Calculated properties

compound; case; functional; ¹⁷O A-tensor eigenvalue of smallest magnitude [MHz]; ¹⁷O principal hyperfine coupling constant (middle by magnitude) [MHz]; ¹⁷O principal hyperfine coupling constant (largest in magnitude) [MHz]; core-polarisation term of the isotropic ¹⁷O HFCC [MHz]
sapphire (Al₂O₃); complex of a Zn atom occupying an Al lattice site and a N atom occupying an O lattice site, charge 0, spin 1, about C1 symmetry, nucleus: O with 4 Al at 1.86 to 1.99 Å, 2.61 Å from the atom with the most spin; HSE06; -1.38; -1.45; -14.6; 3.33